First-principles data

| formula | space group | case | theory | remark | E_surf [J/m²] |
|---|---|---|---|---|---|
| In2Ti2O7 | Fd-3m | (211) facet | r²SCAN | perhaps lowered by a distortion | 1.0 |